Computed values

Crystal; Symmetry; System; Functional; Remark; Result
monoclinic HfO2; #14; Hf vacancy neighboring S incorporated on the O sublattice, charge -1, spin 1/2, on the O site with 3 Hf at a mean 2.08 Å, about C1 symmetry, nucleus: Hf with 6 O at 1.96 to 2.24 Å and 1 S at 2.77 Å, 2.77 Å from the atom with the most spin; PBEsol on HSE06 geometries; this charge is never the stable one; Voronoi atomic spin population ρ 0.004 electrons
Cl-substituted m-WO3(001), initially bare, with 5.5 O per nm² removed and 2 Cl added for each; -; simulation cell with a 1.08 nm² cross-section parallel to the surface; r2SCAN+rVV10; "a rebuilt layer, which a real surface needn't reach; from a provisional projection"; "back-bond strength as mean ICOHP before modification, W–O bonds that stay intact at surface W bonding to 1 added Cl -6.56 eV; bond-averaged ICOHP for intact back bonds from surface W with 1 added Cl to neighboring O, after modification -7.14 eV"
NiSi2; #225; Sb diffusing by the vacancy mechanism, substituting for Si, as a complex with a vacant Si site; RPBE on r2SCAN geometries; "the same calculation in r2SCAN missed its lab check; an upper bound"; activation energy for diffusion with a frozen-in vacancy concentration 0.68 eV
Ir(111) (clean surface); -; ordered monolayer of the amine C18H39N (R-NH2 → RNH2*, R = octadecyl), molecular coverage 4.49 nm⁻², 2 per periodic cell; rev-vdW-DF2; "this kind of calculation missed its lab check; such tilts were far too large"; average chain tilt angle with respect to the surface normal 38 deg